Simulation summary

Compound, Space group, Theory, Mean electron effective mass [m_e]
BiSbTe3, P2/m, r2SCAN+D3(BJ), 0.12